## HfTaSe4 [P2/m], sheet, 1 layer
PBE+D3(BJ) results
ΔE_f: -0.9 eV/atom

## ordered Sn0.5Ge0.5Se2 [I-4], neutral V_Sn, +0.8% biaxial (001) strain, 30-atom supercell, elemental reference states
r2SCAN+rVV10 results
remark: doubtful: it includes the strain energy of another functional's geometry
E_f: 3.2 eV